Q: What does r2SCAN give for MgNiRuSi [F-43m, No. 216]?
A: The ⟨q_Bader⟩(Mg) is 1.60 e, the ⟨q_Bader⟩(Ni) is -0.52 e, the ⟨q_Bader⟩(Ru) is -1.27 e and the ⟨q_Bader⟩(Si) is 0.19 e.

Task: estimate the r2SCAN result for Mo2Mn21C6 [Fm-3m, No. 225].
Answer: G 114 GPa, elastic modulus 275 GPa, negative ratio of transverse to axial strain 0.20, density 7.70 g/cm3, bulk modulus B 154 GPa and universal anisotropic index 0.01